First-principles data

Within DFT (r2SCAN), HgSn2ZnTe4 (C2/m) is found to have a DOS near E_F (about ±0.2 eV) of 0.383 states/eV per atom.

beta-MoNi₄ (-1.5% biaxial strain in the (001) plane) was studied in TM, where its DOS near E_F (about ±0.2 eV) equals 1.064 states/eV per atom.

tetragonal Zr₂MoMg (#123) was studied in mBEEF, where its DOS near E_F (about ±0.2 eV) equals 0.897 states/eV per atom and its mean carrier speed at the Fermi energy equals 3.401 10⁵ m/s.

tetragonal ordered GeSe₀.₅Te₀.₅ (#122) was studied in DFT (r2SCAN), where its DOS near E_F (about ±0.2 eV) equals 0.416 states/eV per atom.

triclinic CdAl₅ (#2) was studied in MS-B86bl (remark: doubtful: the cells may differ in a second way, such as a distortion that only some of them made, so their differences needn't come from the stated change), where its DOS near E_F (about ±0.2 eV) equals 0.340 states/eV per atom.

Within DFT (r2SCAN), hexagonal CoB (#194) is found to have a DOS near E_F (about ±0.2 eV) of 0.183 states/eV per atom, a mean carrier speed at the Fermi energy of 5.499 10⁵ m/s, a G_VRH of 151.1 GPa, an isotropic Young's modulus in the Voigt–Reuss–Hill (VRH) scheme of 388.4 GPa, an elastic stiffness c11 of 490.0 GPa and an elastic stiffness c12 of 200.0 GPa.

tetragonal HfMn₃P₂ (#107) was studied in hybrid DFT (HSE06), where its DOS near E_F (about ±0.2 eV) equals 0.289 states/eV per atom, its spin polarisation near the Fermi level equals -27.27 % and its largest local magnetic moment (spin contribution) equals 4.131 μB.

Within DFT (PBEsol), PtCoSi2 (P21) is found to have a DOS near E_F (about ±0.2 eV) of 0.405 states/eV per atom.